Simulation summary

formula  symmetry  system  method  calculated band gap [eV]
Cu2ZnSiS2Te2  C2  -0.75% biaxial strain in the (001) plane  DD-r2SCANH  1.83
tetragonal lanthanum oxide fluoride  -  -  r2SCANh  6.02
cubic PtTiSi  No. 216  -  LDA (VWN)  0.87
rhombohedral GaNiPdBa  No. 160  -  BEEF-vdW  0.00
rhombohedral titanium nitride bromide  No. 166  uniaxially strained by -3% along [112̄0], zero transverse strain  DD-RSH-CAM  1.66
tetragonal TiAg₄Te₄  No. 121  biaxial ε_∥ = -1.5%, (110) plane  PBEsol  0.92
GeIn2Te4  R3m  -  r2SCAN+rVV10  0.00
rhombohedral AuAg₃TeSe  No. 146  (0001) in-plane biaxial strain of +1.6%, no out-of-plane cell relaxation  HSE06  1.10